[rev-vdW-DF2] substitutional As at the Zr site 4.3 Å below the Si-terminated ZrSi2(021) surface, lattice constants c < a < b: height of As above the clean surface's top atoms = -3.95 Å, displacement of As from the lattice site = 0.74 Å, distance from As to the nearest Si = 2.40 Å, Bader charge of As = -0.39 e, largest displacement of a host atom = 0.29 Å
[HSE06 ΔSCF on r²SCAN geometries] amorphous InGaZnO4 of low density (5.53 g/cm³), Ga atom (neighbours O at 1.84, 1.84, 1.84 and 1.85 Å; nearest metal Zn at 2.98 Å; 3.2 Å from the defect) at interstitial H (charge +1; as a hydroxyl; nearest metals In at 2.7 Å, In at 2.8 Å, In at 3.0 Å, Ga at 3.2 Å and Ga at 3.3 Å) (remark: not checked against measurements; a learned potential made the glass; includes a lasting rearrangement of the glass; without the cell's charged background, about 0.2 eV higher per unit of positive charge): core-level Ga 2p binding-energy shift (relative to its element's mean in the defect-free film) = 0.09 eV
[r²SCAN-D4/SMD//B3LYP-D4 with no outer waters] binding of neutral C2H5NO2 to [Sn(C2H4NO2)(OH)3(H2O)] in water yielding [Sn(C2H4NO2)2(OH)2] and 2 H2O, ligand, in any protonation state: glycinate (remark: not checked against measurements, and ωB97M-V/SMD's mean absolute error on binding constants is 9.3 log units): log10 of the equilibrium constant at 25 °C = 5.9
[PBEsol + non-self-consistent spin-orbit coupling on rescaled r²SCAN geometries] WC (tungsten carbide) (space group P-6m2), substrate-free layer, 3.03 nm thick, parallel to the (10-10) plane, 24 atomic layers thick, inequivalent surfaces, C termination on top, current in the [0001] direction at 300 K (remark: not checked against measurements; functionals differ widely on its moments): ballistic conductance per width = 14.7 G₀/nm, ballistic conductance per cross-sectional area = 0.378 ×10¹⁵ S/m², ratio to the bulk's ballistic conductance per area = 1.58, ratio to the bulk's conductivity (at the same constant relaxation time) = 1.32
[RPBE//rev-vdW-DF2] Zn(C2H5)2 adsorbed on Ru(0001) precovered with 2.5 acac per nm², 1.59 nm² cell, acac: acetylacetonate (remark: the same calculation in rev-vdW-DF2 missed its lab check on clean surfaces; an adsorbed state may be short-lived; only a state on top of the layer, and a chemisorbed one may have been missed): adsorption energy (negative if bound) = 0.44 eV
[DFT-r2SCAN] hexagonal gallium(III) nitride, substitutional Nb on the Ga site, ground-state configuration in each charge state (remark: not checked against measurements): transition level above valence band (+2/+1) = 1.90 eV, pressure coefficient of the transition level's height above the valence band (+2/+1) = -4 meV/GPa, pressure coefficient of the transition level's depth below the conduction band (+2/+1) = 40 meV/GPa
[PBEsol on HSE06 geometries] cubic gallium(III) phosphide, H interstitial complexed with substitutional Si on the Ga site, charge +1, spin 1/2, about C3v symmetry, nucleus: P with 1 Si at 2.24 Å and 3 Ga at 2.38 to 2.41 Å, 4.31 Å from the atom with the most spin, mean of 3 alike (remark: this charge is never the stable one): net spin on the atom (in its Voronoi cell) = 0.027 electrons
[HSE06 on r²SCAN geometries] amorphous In-Zn mixed oxide with a molar In-to-Zn ratio of 1:2, In atom (bonded to 6 O; 2.58 Å from the defect) at interstitial H (charge +1; as a hydroxyl; nearest metals Zn at 2.5 Å, In at 2.6 Å, Zn at 2.6 Å, Zn at 2.6 Å and In at 3.0 Å) (remark: such values missed their lab check, which had only other elements; a learned potential made the glass; includes a lasting rearrangement of the glass): quadrupole coupling C_Q of ¹¹⁵In = -270 MHz
[DFT-HSE06] V_O+F near the SiO2/relaxed Si0.5Ge0.5(001) interface, depth in a-SiO2 = 0.0 Å, relative to interface 1 (remark: one site in one model; not checked against measurements): binding energy (positive if bound) relative to a free F atom (Fermi level at the VBM of Si0.5Ge0.5) = 4.17 eV, binding energy (positive if bound) relative to a free F atom (Fermi level at mid-gap of Si0.5Ge0.5) = 3.71 eV
[PBEsol ΔSCF on r²SCAN+rVV10 geometries] β-Si3N4(0001) (6.0 OH/nm², 6.0 NH/nm²), surface N atom (bonded to 2 H and 2 Si; donating 2 H bonds to O; 1.3 Å below the adsorbate-free surface's top heavy atom) beside intact adsorbed WF6, coverage = 0.67/nm2 (remark: its lab check passed, but had no case like this; the surface is metastable, as it has a lower form; a bond of the surface opens): core-level N 1s binding energy (from the vacuum level of the adsorbate-free surface, calibrated to one measured line) = 405.57 eV, core-level N 1s binding-energy shift (relative to the substrate's own line) = 2.65 eV
[DFT-HSE06] 2H-aluminum nitride, H interstitial complexed with substitutional Be on the Al site, charge -1, spin 1/2, about Cs symmetry, nucleus: N with 1 Be at 1.86 Å, 3 Al at 1.87 to 1.91 Å and 1 H at 2.01 Å, 2.01 Å from the atom with the most spin, mean of 2 alike (remark: this charge is never the stable one): isotropic ¹⁴N hyperfine coupling a = 19.4 MHz, axial ¹⁴N hyperfine coupling b (A∥ = a + 2b) = 4.59 MHz, quadrupole coupling eQVzz/h of ¹⁴N = 0.34 MHz, field-gradient asymmetry η = 0.35, net spin on the atom (in its Voronoi cell) = 0.086 electrons, net s spin on the atom (in its PAW sphere) = 0.007 electrons
[r²SCAN+rVV10] free-standing (001) slab of polar orthorhombic (Pca21) ZrO2 with 6 cation layers, c-polar, 1×2 cell, 2 OH⁻ on the +P face and 2 H⁺ on the −P face, 1 Ta-for-Zr and 1 N-for-O per 53 Å² cell, dopants placed mid-slab (remark: not checked against measurements; sensitive to the arrangement of H; the k-mesh can miss a band edge): ionisation energy (polarization's positive face) = 6.35 eV, ionisation energy (polarization's negative face) = 5.52 eV, electron affinity (polarization's positive face) = 2.66 eV, electron affinity (polarization's negative face) = 1.83 eV, calculated band gap (counting any surface states) = 3.7 eV
[DFT-HSE06] MgO (magnesia) (space group Fm-3m), substitutional Ge on the Mg site, spin magnetic moments of 1 and 0 μB in charge states +1 and 0, respectively (remark: one charge is never the lowest (negative U); such energies were too low in their lab check): vertical emission energy if radiative (electron capture at charge +1) = 1.23 eV, vertical photoionization energy (electron release from charge 0) = 4.37 eV, vertical emission energy if radiative (hole capture at charge 0) = 2.17 eV, vertical photoionization energy (hole release from charge +1) = 5.31 eV
[RPBE//r²SCAN+rVV10] α-cristobalite SiO2(101) surface with 4.9 single silanol groups/nm², reaction O-Zr(NEtMe)2(OH)* + H2O → O-Zr(NEtMe)(OH)2* + HNEtMe (co-reactant's ligand exchange; following O-H* + Zr(NEtMe)4 → O-Zr(NEtMe)3* + HNEtMe and then O-Zr(NEtMe)3* + H2O → O-Zr(NEtMe)2(OH)* + HNEtMe; the grafted Zr is bonded to one O and one OH of the surface), simulation box cross-sectional area: 1.63 nm2 (remark: not checked against measurements): adsorption energy before reaction (negative if bound) = -0.43 eV, reaction energy (from the separated reactants to the separated products) = -1.10 eV, reaction energy (from the separated reactants to the adsorbed products, before desorption) = -1.15 eV, desorption energy of the gaseous product = 0.06 eV
[harmonic transition-state theory on rev-vdW-DF2] HCl* → Cl* + H* on Si-terminated CoSi2(111) with 9.9 Cl/nm² preadsorbed, slab area 1.12 × 10⁻¹⁴ cm² per cell (remark: this method missed its lab check on clean surfaces' barriers; the layer has a lower arrangement that the search missed; the surface itself rearranges; counts from the reactant's rearranged layer; may include a further rebuilding of the surface): log10 of the reaction probability per collision from the gas (300 °C, if the layer doesn't block it) = -9.9
[transition-state theory on r²SCAN+rVV10] otherwise H-saturated Ge(110), reaction GeH3Cl(g) → GeH3* + Cl* (dissociative adsorption) at two bonded surface atoms (bare Ge and bare Ge), slab model with a 1.36 nm² lateral cell (remark: this method missed its lab check on barriers): log10 of the rate of crossing the barrier in s⁻¹ (from the gas at 1 Torr, per free site, 300 °C) = 1.7, log10 of the rate of crossing the barrier in s⁻¹ (from the gas at 1 Torr, per free site, 400 °C) = 1.7, log10 of the rate of crossing the barrier in s⁻¹ (from the gas at 1 Torr, per free site, 500 °C) = 1.7, log10 of the rate constant of crossing the barrier in s⁻¹ (from the adsorbed state, 300 °C) = 8.8, log10 of the rate constant of crossing the barrier in s⁻¹ (from the adsorbed state, 400 °C) = 9.3, log10 of the rate constant of crossing the barrier in s⁻¹ (from the adsorbed state, 500 °C) = 9.6
[binary-encounter-Bethe (BEB) theory on G0W0 levels//ωB97X-D3(BJ)] gaseous MgEtCl, name: chloro(ethyl)magnesium (remark: not checked against measurements): total electron-impact ionization cross section at 70 eV = 12.7 Å², total electron-impact ionization cross section at 100 eV = 12.0 Å², total electron-impact ionization cross section at 200 eV = 9.09 Å², total electron-impact ionization cross section at 500 eV = 5.14 Å², total electron-impact ionization cross section at 1000 eV = 3.07 Å²
[DFT (LDA)] an antiparallel bilayer of H-WTe2 in AbA CbC stacking, sites lettered from the bottom, anions in capitals (remark: not checked against measurements): calculated band gap = 1.1 eV
[r²SCAN ΔSCF] amorphous Ga-Zn mixed oxide with a molar Ga-to-Zn ratio of 2:1, Ga atom (with a share of the trapped electrons; neighbours O at 1.86, 1.88 and 2.03 Å; nearest metal Ga at 2.72 Å; 1.51 Å from the defect) at an O vacancy (charge 0; the missing O was bonded to 2 Ga and 1 Zn; nearest metals Ga at 1.5 Å, Ga at 1.7 Å, Zn at 2.6 Å, Zn at 3.2 Å and Ga at 3.6 Å) (remark: not checked against measurements; a learned potential made the glass): core-level Ga 2p binding-energy shift (relative to its element's mean in the defect-free film) = -0.14 eV
[LAK on r²SCAN geometries] amorphous Ga-Zn oxide (Ga:Zn = 1:2), Ga atom (bonded to 4 O; 2.78 Å from the defect) at interstitial H (charge -1; as a hydroxyl; nearest metals Ga at 2.5 Å, Zn at 2.6 Å, Zn at 2.7 Å, Zn at 2.8 Å and Ga at 2.8 Å) (remark: such values missed their lab check; a learned potential made the glass; metals trap two of the electrons, and in HSE06 such forms are almost never as stable as charge +1; the sign means little, as η is near 1): quadrupole coupling C_Q of ⁷¹Ga = 18.7 MHz
[PBEsol (partly with r²SCAN force constants) + T-matrix and Boltzmann transport] zinc blende gallium(III) arsenide (space group F-43m), substitutional Au on the Ga site, neutral defect with 2 unpaired electrons (remark: the same calculation in r2SCAN missed its lab check; leaves out scattering by the defect's spin or reorientation; rough, as its electronic state depends on the k-points): lattice thermal conductivity at 300 K (1e17 defects/cm³) = 35.7 W/(m K), lattice thermal conductivity at 300 K (1e18 defects/cm³) = 34.1 W/(m K), lattice thermal conductivity at 300 K (1e19 defects/cm³) = 27.5 W/(m K), lattice thermal conductivity at 300 K (1e20 defects/cm³) = 15.7 W/(m K), lattice thermal conductivity at 300 K (1e21 defects/cm³) = 5.72 W/(m K)
[HSE06 on r²SCAN+rVV10 geometries] Pca2₁ ZrO2, coherent (nucleation-free) switching with polar-spacer role reversal, (011) film, -2% biaxial strain (remark: not checked against measurements): switching barrier = 32.8 meV per formula unit
[optB86b-vdW] parallel bilayer of H-WTe2 on HfS2 in AbC AbA stacking, sites labeled bottom to top, uppercase for anions and lowercase for cations, strained to the same lattice parameter (remark: not checked against measurements; rough, as the gap is nearly or fully closed): valence band maximum relative to the vacuum above = -4.897 eV, conduction band minimum relative to the vacuum above = -4.903 eV
[PBEsol on r²SCAN geometries] Al atom dissolved interstitially in amorphous As2Se3, charge state +1, averaged over cells (remark: the same calculation in r2SCAN missed its lab check; a learned potential made the glass; the guest binds to a flaw of the glass in some cells): barrier to migrate 10 Å from its lowest site = 1.52 eV
[B2GP-PLYP-D3(BJ)//ωB97X-D3(BJ)] gas-phase dissociative electron attachment e⁻ + Sn(dmae)2 → Sn(dmae)⁻ (rearranged) + dmae, dmae: 2-dimethylaminoethoxo (remark: not checked against measurements): thermochemical threshold energy at 0 K = 3.98 eV
[r²SCAN+rVV10//rev-vdW-DF2] reaction RuCl2(CO)3* → RuCl2(CO)2* + CO* on the Ru/Si termination of CsCl-type RuSi(110) precovered by Si at 14.4 per nm², slab area 0.97 × 10⁻¹⁴ cm² per cell (remark: the same calculation in rev-vdW-DF2 missed its lab check on clean surfaces' barriers; the barrier may be too high, as the path starts above the reactants' lowest state; only an estimate, as no saddle converged): energy of the transition state relative to the gas-phase reactant = -1.49 eV, energy of the transition state less that on the clean surface, both relative to the gas = 1.41 eV
[DFT-r2SCAN] amorphous Ga2O3, Ga atom (bonded to 5 O at 1.89 to 1.99 Å), defect-free, quenched sample 7 (remark: such values missed their lab check; a learned potential made the glass): quadrupole coupling C_Q of ⁷¹Ga = 19.9 MHz, field-gradient asymmetry η = 0.30
[CCSD(T)//ωB97X-D3(BJ)] gas-phase ligand-exchange reaction InH2Cl + SiH4 → InH3 + SiH3Cl (remark: not checked against measurements; its basis overbinds saddles with such heavy atoms, so the barrier is probably too low): activation enthalpy at 298 K (from separated reactants, singlet path) = 78.0 kJ/mol
[TASK on r²SCAN geometries] wurtzite CdSe, space group P6₃mc (No. 186), doped with Br at 1.39% of the Se sites (2.4×10^20 cm^-3), periodically arranged neutral impurities, cell dimensions from r2SCAN+rVV10 for the undoped crystal, no spin-orbit interaction (remark: the same calculation in HSE06 missed its lab check): Fermi level above the valence band edge = 2.744 eV, rise of the absorption edge = 0.754 eV, optical effective mass of the electrons = 0.276 m_e, unscreened plasma energy = 1.10 eV
[vdW-DF2] CoCp2 adsorbed on bare Mo(110), undissociated, 0.89 molecules/nm² (remark: the same calculation in r2SCAN+rVV10 missed its lab check; partly dissociated, with a bond stretched by over 18%): adsorption energy (negative if bound) = -2.53 eV
[RPBE//r²SCAN+rVV10] Si(110) with a monolayer of H (one on each outermost Si atom), etch step (*Si)SiH3 + *Si-H → *Si-*Si + SiH4(g) (SiH4 leaving, with a neighbour's H; once the site has reacted with 2 H2), simulation box with 1.25 nm² in-plane area (remark: r2SCAN+rVV10 missed its lab check on barriers; a higher saddle may lie on the way; the saddle covers only part of the step): activation barrier = 0.95 eV
[harmonic transition-state theory on optB88-vdW//rev-vdW-DF2] reaction Ni(tmeda)(C2H5)Cl* → Ni(tmeda)Cl* + C2H5* on Ni(111), tmeda: tetramethylethylenediamine (remark: the same calculation in rev-vdW-DF2 missed its lab check on barriers; the barrier may be too low, as DFT didn't follow the whole path): log10 of the forward rate constant in s⁻¹ (200 °C) = 10.8, log10 of the forward rate constant in s⁻¹ (300 °C) = 11.1, log10 of the forward rate constant in s⁻¹ (400 °C) = 11.3, log10 of the backward rate constant in s⁻¹ (300 °C, per site at unit coverages) = 5.0